Computed values

1. Pd13Tl9 [P-3m1], neutral missing Pd atom (site 3 of 4), supercell size: 44 atoms: r2SCAN meta-GGA density of states within about 0.4 eV of the Fermi level 0.363 states/eV per atom
2. CeCoSi2 [Cmcm], Ga substituting for Si (3-fold site), 1 in every 16 substituted: r2SCAN meta-GGA (remark: doubtful: two programs disagree under PBEsol) density of states within about 0.4 eV of the Fermi level 1.223 states/eV per atom
3. AgSnBi [R-3m], neutral Ag-on-Sn antisite, vs. pure elements, 24 atoms/cell: vdW-DF-cx (remark: doubtful: it includes the strain energy of another functional's geometry) defect formation energy 0.6 eV
4. BaZnTiSe4 [P4/nbm]: DFT (PBEsol) bulk modulus 30 GPa
5. YAsO [Imm2], (100)-oriented surface, thickness t = 3.9 Å: DFT (PBEsol) surface energy 0.8 J/m²
6. NaBeP [P-6m2], (11-20)-oriented surface, thickness t = 20.1 Å: HSE06 hybrid DFT surface energy 1.0 J/m²
7. RbMnCl2Br [I4/mcm], neutral Mn vacancy, 40-atom cell, from the pure elements: r2SCAN+rVV10 defect formation energy 3.8 eV
8. Hf4Cr2CN5 [P-3m1], neutral C interstitial, 48-atom cell: DFT (PBEsol) (remark: doubtful) net spin moment of the cell 13.51 μB
9. W2TiSi2C5 [R3m], neutral Ti-on-W antisite (site 2 of 2), 40-atom cell: r2SCAN+D3(BJ)-ATM density of states within about 0.4 eV of the Fermi level 0.341 states/eV per atom
10. ordered Sn0.25Si0.75 [Pmmn], neutral Si-on-Sn antisite, supercell size: 32 atoms: HSE06 hybrid DFT calculated widest gap near the Fermi level 0.869 eV, calculated gap between filled and empty levels 0.869 eV
11. NbNi2Al [P4/mmm], (110)-oriented surface, thickness t = 9.8 Å: r2SCAN meta-GGA surface energy 2.1 J/m²
12. SrMgNiGa [R3m], (11-20)-oriented surface, thickness t = 8.5 Å: MS-PBEl calculated band gap 0.0 eV